DFT results

According to r²SCAN, orthorhombic Ba3BN3 in Cmcm has a density of 5.25 g/cm³ and a cohesive energy of 4.82 eV/atom. According to HSE, perovskite KCuF3 in I4/mcm has a theoretical band gap of 4.43 eV.